Computed values

At the r²SCAN level, Se on P's site at the In core of the 90° Shockley partial in InP (space group F-43m) (Burgers vector 1/6⟨112⟩, line along ⟨110⟩, glide plane (111), core structure: glide set, with the double-period reconstruction, one defect per 16.7 Å of line) shows a distance from Se to its nearest atom (in the bulk, charge +1) of 2.73 Å and a Löwdin charge of Se (in the bulk, charge +1) of -0.18 e. At the harmonic transition-state theory on rev-vdW-DF2 level, CH3CH2I* → CH3CHI* + H* on Ir(111) precovered with 7.8 CO/nm² (1.03 nm² cell) (remark: this method missed its lab check on clean surfaces' barriers; the layer rearranges into a higher form than its reference, and a lower one may exist; an adsorbed state may be short-lived; the barrier may be too high, as the path starts above the reactants' lowest state) shows a log10 of the backward rate constant in s⁻¹ (300 °C, per site at unit coverages) of 3.6. At the HSE06 level, Si on Ga's site near the interface of amorphous SiO2 on β-Ga2O3(-201) (2.5 Å into the β-Ga2O3 from interface 1) (remark: one site in one model; shallow levels aren't counted) shows a stable charge across the gap of β-Ga2O3 of 1 e. According to DD-r²SCAN, a vacancy of O in ceria (CeO2) (space group Fm-3m) (net spin 1 μB at charge +1 and 2 μB at charge 0) (remark: a real capture probably passes through an excited state; from an extrapolated curve; such barriers missed their lab check, and real ones can be far lower) has a classical capture barrier from the configuration-coordinate curves (electron capture at charge +1) of 0.00 eV and a Marcus capture barrier (electron capture at charge +1) of 0.00 eV. At the r²SCAN+rVV10 level, one Ne atom in amorphous Ga2O3 network (at one cell's lowest site, centred 2.45 Å from the nearest atom of the undisturbed glass, closest contact Ne to O 2.57 Å) (remark: not checked against measurements; a learned potential made the glass) shows a solution energy (from the free gas, negative if bound) of 0.06 eV and a zero-point correction to the solution energy of 0.03 eV. According to CCSD(T) with measured sublimation enthalpies and rev-vdW-DF2's formation energy of the solid, the reaction Ni(CO)4(g) + Al(CH3)3(g) → NiAl(s) + 3/2 C2H6(g) + 4 CO(g) has a reaction enthalpy at 298 K of -0.20 eV. According to HSE06, the complex formed by a Ca substitutional on Ga and a Mn substitutional on Ga in wurtzite GaN (charge -1, spin 2, about Cs symmetry, nucleus: Ga with 4 N at 1.92 to 1.96 Å, 3.21 Å from the atom with the most spin, mean of 2 alike) has a quadrupole coupling eQVzz/h of ⁶⁹Ga of -4.91 MHz, a field-gradient asymmetry η of 0.35, a net spin on the atom (in its Voronoi cell) of 0.012 electrons, a net s spin on the atom (in its PAW sphere) of 0.003 electrons, a net p spin on the atom (in its PAW sphere) of 0.005 electrons and a net d spin on the atom (in its PAW sphere) of 0.003 electrons. At the harmonic transition-state theory on optB88-vdW//rev-vdW-DF2 level, the reaction Si2H6* → 2 SiH3* on Ni/Si-terminated NiSi(111) precovered with 1.9 (Cp) per nm² (1.54 nm² cell) (remark: the same calculation in rev-vdW-DF2 missed its lab check on clean surfaces' barriers; only an estimate, as no saddle converged) shows a log10 of the forward rate constant in s⁻¹ (200 °C) of 3.6, a log10 of the forward rate constant in s⁻¹ (300 °C) of 4.8, a log10 of the forward rate constant in s⁻¹ (400 °C) of 5.6, a log10 of the backward rate constant in s⁻¹ (300 °C, per site at unit coverages) of -7.9 and a log10 of the reaction probability per collision from the gas (300 °C, if the layer doesn't block it) of -5.4. At the PBEsol on HSE06 geometries level, an Ag substitutional on Si in zincblende SiGe (an ordered alloy, charge +1, spin 1, about Cs symmetry) shows a net spin on all the Ag atoms of 0.23 electrons, a net spin on all the Ge atoms of 1.14 electrons and a net spin on all the Si atoms of 0.64 electrons. According to r²SCAN, an O atom (bonded to 2 In and 1 Ga; 3.20 Å from the defect) at an O vacancy holding one H (charge +1; as H on metal; the missing O was bonded to 4 In; nearest metals In at 2.2 Å, In at 2.2 Å, In at 2.4 Å, In at 2.6 Å and In at 3.6 Å) in a-In-Ga-O (cation ratio In:Ga = 2:1) (remark: such values missed their lab check; a learned potential made the glass) has a quadrupole coupling C_Q of ¹⁷O of 3.84 MHz and a field-gradient asymmetry η of 0.89. At the DLPNO-CCSD(T)/CBS//B3LYP-D4 plus ωB97M-V/SMD solvation level, Si–C bond scission by water in the low-k SiOCH cluster model Si(OH)3–CH3 under aqueous conditions (4 further explicit waters, in pure water, direct path with no adduct) (remark: this method missed its lab check; the change with temperature is unreliable) shows a log10 of the Eyring rate per bond in s⁻¹ (80 °C, in pure water) of -21.2 and a log10 of the Eyring rate per bond in s⁻¹ (160 °C, in pure water) of -16.8. According to binary-encounter-Bethe (BEB) theory on G0W0 levels//ωB97X-D3(BJ), gaseous SiH(OH) (name: hydrido(hydroxo)silicon) (remark: this method missed its lab check) has a peak total electron-impact ionization cross section of 5.92 Å². At the r²SCAN+rVV10 level, HfO2 in the polar orthorhombic (Pca2₁) phase with anion-site N (3.12%) and compensating vacancies on 1.56% of the O sites (clamped to the polar phase's (111) plane at +2% biaxial strain, in its own lowest orientation, Hf32O61N2 cell) shows an effective coordination number of Hf of 6.6, a mean bond length of Hf of 2.141 Å, an effective coordination number of O of 3.4, a mean bond length of O of 2.142 Å, an effective coordination number of N of 3.8 and a mean bond length of N of 2.127 Å. According to RPBE on r²SCAN geometries, Be migration by the vacancy mechanism in MoC (space group P-6m2) (on Mo's site, paired with a vacancy of Mo) (remark: not checked against measurements) has a solute-vacancy binding energy (positive if they attract) of 0.40 eV. At the harmonic transition-state theory on rev-vdW-DF2 level, the elementary step SiHCl3(ads) → SiHCl2(ads) + Cl(ads) on CsCl-structured RuSi(110) terminated by both Ru and Si, at Ru precoverage of 16.5 nm⁻² (0.97 nm² cell) (remark: this method missed its lab check on clean surfaces' barriers; the program warned about an electronic state; an adsorbed state may be short-lived; it may split as it lands; the saddle is mainly another motion than the bond's breaking; further bonds break past the saddle) shows a log10 of the forward rate constant in s⁻¹ (200 °C) of 11.3, a log10 of the forward rate constant in s⁻¹ (300 °C) of 11.5 and a log10 of the forward rate constant in s⁻¹ (400 °C) of 11.7. According to r²SCAN+rVV10, the band of the C-C stretch of CH bonded to two C and Pt (mixed with the bend of CH bonded to two C and Pt; antisymmetric deformation of CH3 bonded to Pt; the highest in wavenumber of 4 such; one mode per cell) at the reacting site after the step Pt(MeCp)Me3 → C9H15Pt* + H* (Pt(MeCp)Me3 dissociates at a C-H bond of the ring's methyl) on Ru(0001), with a quarter layer of O in hcp hollows (2×2) (1.0 nm² cell) (remark: not checked against measurements; the product may have lower forms) has an infrared intensity (per cell, field normal to the surface) of 0.6 km/mol. According to HSE06 on r²SCAN geometries, a Zn atom (bonded to 4 O at 1.87 to 2.34 Å) in amorphous Ga-Zn oxide (Ga:Zn = 1:5) (defect-free, quenched sample 3) (remark: such values missed their lab check; a learned potential made the glass) has a quadrupole coupling C_Q of ⁶⁷Zn of 38.5 MHz. According to optB86b-vdW on r²SCAN geometries, vacancy-mediated migration of K in Nb4N3 (space group I4/mmm) (on Nb's site, paired with a vacancy of Nb, rich limits set by the pure elements or spontaneous vacancies, ignoring other compounds) (remark: the same calculation in r2SCAN missed its lab check; diffusion in real samples may be far faster) has an activation energy of diffusion with equilibrium vacancies (Nb-rich) of 5.42 eV and an activation energy of diffusion with equilibrium vacancies (N-rich) of 3.41 eV. At the DD-PBE0 on HSE06 geometries level, the complex formed by an O substitutional on N and a S substitutional on N in c-BN (charge +1, spin 1/2, about Cs symmetry, nucleus: N with 4 B at 1.55 to 1.57 Å, 3.68 Å from the atom with the most spin, mean of 2 alike) (remark: this charge is never the stable one) shows an isotropic ¹⁴N hyperfine coupling a of 9.42 MHz, an axial ¹⁴N hyperfine coupling b (A∥ = a + 2b) of 0.39 MHz, a quadrupole coupling eQVzz/h of ¹⁴N of -0.18 MHz and a net spin on the atom (in its Voronoi cell) of 0.009 electrons. According to rev-vdW-DF2, an ordered monolayer of the carboxylic acid C9H18O2 (R-COOH → RCOO* + H*, R = octyl, H* on a surface anion) on bare RuO2(110) surface (remark: not checked against measurements; r2SCAN+rVV10's magnetism here may be an artefact; a small difference, which magnifies errors; at one density or more, without spin, though the layer may be magnetic) has a reaction energy per added molecule (on going from 2.55 to 3.40 per nm², negative if favourable) of -2.0 eV. At the rev-vdW-DF2 level, CH3CNCH3* on Al/Cu-terminated θ-CuAl2(101) (remark: this method missed its lab check) shows a formation energy (against CH4(g), NH3(g) and H2(g)) of 2.51 eV. At the binary-encounter-Bethe (BEB) theory on G0W0 levels//ωB97X-D3(BJ) level, gaseous In(NH2)(NHtBu)2 (name: amidobis(tert-butylamido)indium) (remark: this method missed its lab check) shows a peak total electron-impact ionization cross section of 36.5 Å². At the HISS level, a single Si vacancy in the near-interface region of HfO2 on (001)-oriented Si (1.6 Å into the Si from interface 2, the lower (001) face of Si against HfO2, at a site bonded to 4 Si) (remark: one site in one model; a nearby site is lower; a lower state of another sort isn't counted; includes a wider rearrangement of the stack; not converged with the cell's size; a charge may be bound only by the small cell; the same calculation in HSE06 missed its lab check) shows an effective correlation energy U (charge -1) of 0.90 eV. At the DD-r²SCAN level, Sc on Si's site next to vanadium (V, which isn't a vacancy) on Si's site in 4H-SiC (space group P63mc) (on the quasi-cubic site of Si and the quasi-cubic site of Si, net spin 1 μB at charge +1 and 0 μB at charge 0, in a metastable form at charge 0) (remark: the carrier changes its orbital on the way; such barriers missed their lab check, and real ones can be far lower) shows a Marcus capture barrier (hole capture at charge 0) of 0.02 eV. At the RPBE//rev-vdW-DF2 level, the dissociation of adsorbed N2O into adsorbed N2 and O on O-precovered Rh(111) (9.9 O atoms per nm²) (1.01 nm² cell) (remark: the barrier may be far too high, as the path may not begin at the reactant's lowest pose; the layer rearranges into a higher form than its reference, and a lower one may exist; the search may have missed a lower arrangement of the layer; it binds differently on the clean surface) shows an energy of the transition state less that on the clean surface, both relative to the gas of 1.38 eV. According to RPBE//r²SCAN+rVV10, the reaction CH3* + H* → CH2* + H2(g) (elimination from an adsorbed fragment; the group's H leaves with the other site's H, and its C atom bonds to that site) at two bonded surface atoms (In-CH3 and N-H) on otherwise bare InN(10-10) (1.61 nm² cell) (remark: not checked against measurements; other bonds change too) has an activation barrier of 3.17 eV and a reverse barrier (from an intermediate) of 1.80 eV. At the r²SCAN level, interstitial hydrogen in amorphous indium gallium tin oxide (In:Ga:Sn = 4:1:1) (charge -1, with H bonded to In at 1.82 Å, In at 2.17 Å, and 2.57 Å from the nearest O) (remark: a learned potential made the glass; this method's wavenumbers just missed their lab check) shows a highest harmonic wavenumber of H of 1449 cm-1 and a Bader charge of H of -0.44 e. At the HSE06-D3(BJ)//r²SCAN+rVV10 with a CCSD(T) cluster correction level, the reaction O-SiH(NMe2)2* + NH3 → O-Si(NH2)(NMe2)2* + H2 (co-reactant's ligand exchange; following O-H* + SiH(NMe2)3 → O-SiH(NMe2)2* + HNMe2; the grafted Si is bonded to one O of the surface) on (101) face of α-cristobalite (SiO2) bearing 4.9 single silanols (≡Si–OH) per square nanometre (1.63 nm² cell) (remark: not checked against measurements) shows an adsorption energy before reaction (negative if bound) of -0.64 eV, a reaction energy (from the separated reactants to the separated products) of -0.57 eV and a reaction energy (from the separated reactants to the adsorbed products, before desorption) of -0.16 eV. According to binary-encounter-Bethe (BEB) theory on G0W0 levels//ωB97X-D3(BJ), gaseous HfCl3(NEtMe) (name: trichloro(ethylmethylamido)hafnium) (remark: not checked against measurements) has an electron-impact ionization rate coefficient (Maxwellian electrons, kT = 2 eV) of 4.9e-16 m³/s, an electron-impact ionization rate coefficient (Maxwellian electrons, kT = 3 eV) of 4.6e-15 m³/s, an electron-impact ionization rate coefficient (Maxwellian electrons, kT = 5 eV) of 3.2e-14 m³/s and an electron-impact ionization rate coefficient (Maxwellian electrons, kT = 10 eV) of 1.7e-13 m³/s. At the LC-ωPBE-D3(BJ)/SMD//B3LYP-D4 level, aqueous-phase scission of the scandium–nitrogen bond in Sc(OH)2(H2O)-NHSc(OH)2(H2O) (a molecular model for ScN) by the HF2⁻ ion (3 further explicit waters, etchant at 1 mol/L, a path on which the metal first binds the new group) (remark: this method missed its lab check; the metal has fewer neighbors than in many solids, so may react far more easily than its film; the metal may hold too few waters; ωB97M-V's barriers on metals are below measured ones; forms with a further bridge, which can be much lower, were left out) shows a Gibbs energy barrier at 25 °C (largest rise from the reactants or any minimum reached first) of 45.3 kJ/mol and a log10 of the Eyring rate per bond in s⁻¹ (25 °C, 1 mol/L of etchant) of 4.9. At the r²SCAN-D4/SMD//B3LYP-D4 level, the splitting of the silicon model compound SiH2(SiH3)-SiH3 at the Si-Si bond by the OH⁻ anion in water (6 further explicit waters, etchant at 1 mol/L, associative path) (remark: this method missed its lab check) shows a Gibbs energy of the product complex relative to the separated reactants (25 °C) of -63.4 kJ/mol. At the ωB97M-V/C-PCM//B3LYP-D4 level, the aqueous oxidation of the Si-Si bond of SiF-Si at a corner of a ten-atom cage cut from silicon and capped with H, as on a (111) face (a cluster model of silicon) by H2O2 with F⁻ (3 further explicit waters, etchant at 1 mol/L, its parts already together, multistep oxidation) (remark: this method missed its lab check; the change with temperature is unreliable) shows a log10 of the Eyring rate per bond in s⁻¹ (80 °C, 1 mol/L of preassociated etchant) of 0.6.